{"formula": "InAl5As6", "sg": "No. 5", "xc": "HSEsol", "theoretical band gap E_g [eV]": 2.0}
{"formula": "HfP2O6Cl2", "sg": "P-3m1", "xc": "HSE12s", "theoretical band gap E_g [eV]": 6.3}
{"formula": "(11-20)-oriented Ga3AlAs3Sb surface", "sg": "No. 160", "case": "6.1 Å thick layer", "xc": "r2SCAN", "theoretical band gap E_g [eV]": 0.4}
{"formula": "(100)-oriented ZrSnS4 surface", "sg": "No. 4", "case": "18.7 Å thick layer", "xc": "HSE06", "theoretical band gap E_g [eV]": 1.4}
{"formula": "(11-20)-oriented Sr2Ag2PBi surface", "sg": "No. 156", "case": "9.3 Å thick layer", "xc": "HSE06", "theoretical band gap E_g [eV]": 1.1}
{"formula": "(100)-oriented Fr4TlBr5 surface", "sg": "No. 79", "case": "11.3 Å thick layer", "xc": "MS0", "theoretical band gap E_g [eV]": 4.3}
{"formula": "(11-20)-oriented MgCuAs surface", "sg": "No. 156", "case": "4.1 Å thick layer", "xc": "r2SCAN", "theoretical band gap E_g [eV]": 1.0}
{"formula": "Ti3Co2Si3", "sg": "No. 63", "xc": "BEEF-vdW", "theoretical band gap E_g [eV]": 0.0}